AuLa3N (space group Ima2, no. 46)
functional: r²SCAN+rVV10
Re(ε) at 633 nm: -1.7
imaginary part of the relative permittivity at 633 nm: 15